According to LAK, a (11-20)-oriented surface of rhombohedral TlKO2 in R-3m, No. 166 (8.6 Å film) (remark: doubtful: it includes the strain energy of another functional's geometry) has a γ_surf of 0.67 J m-2.